Calculated properties

Calculations on VOs intermetallic (Pm-3m) with DFT-r2SCAN yield an E_form of -0.32 eV atom⁻¹.
With DFT-r2SCAN, we obtain for Ta2Ni3Ru3 intermetallic (Pmmm) an E_form of -0.30 eV atom⁻¹.
With DFT-r2SCAN, we obtain for Ba2InTaO6 (Fm-3m) an E_form of -2.98 eV atom⁻¹.
Calculations on Sc2SnTe (R-3m) with DFT-r2SCAN yield an E_form of -1.01 eV atom⁻¹.